compound  theory  remark  result
decomposition of surface-bound SiF(CH3)3 to surface-bound Si(CH3)3 and fluorine adatom on Ru(0001)  rev-vdW-DF2  this method missed its lab check; a lower path, on which other bonds change too, may exist; only an estimate, as no saddle converged  energy barrier for the surface reaction from the adsorbed initial state 1.14 eV; ETS relative to the gas-phase reactant 0.67 eV
surface reaction SiH(ads) → H(ads) + Si(ads) on Mo(111)  r2SCAN+rVV10//rev-vdW-DF2  the same calculation in rev-vdW-DF2 missed its lab check  energy barrier for the surface reaction from the adsorbed initial state 0.15 eV